Simulation summary

Q: What does r2SCAN+rVV10 give for a surface O atom (bonded to H and Si, and to B of the adsorbate; donating an H bond to O; 0.1 Å below the adsorbate-free surface's top heavy atom) beside intact adsorbed BH3 on amorphous SiO2 with a surface OH density of 4.1 nm⁻² (adsorbed at a surface density of 0.69 × 10¹⁴ per cm²) (remark: one small patch, and a learned potential made the glass; the surface is metastable, as it has a lower form; at best metastable, as a reacted form is lower)?
A: The length of the O–H bond is 1.01 Å, the length of the O–Si bond is 1.64 Å, the O–B bond length to the adsorbate is 1.65 Å and the H-bond distance between its own H and the accepting O atom is 1.51 Å.